DFT results

LAK on r2SCAN geometries gives an O atom (bonded to 2 In, 1 Ga and 1 Zn; 3.69 Å from the defect) at an O vacancy holding one H (charge +1; as H on metal; the missing O was bonded to 2 In and 1 Ga; nearest metals Ga at 1.8 Å, In at 2.2 Å, In at 3.0 Å, Ga at 3.7 Å and Ga at 3.7 Å) in am-InGaZnO₄ (remark: such values missed their lab check; a learned potential made the glass) a quadrupole coupling C_Q of ¹⁷O of 2.85 MHz.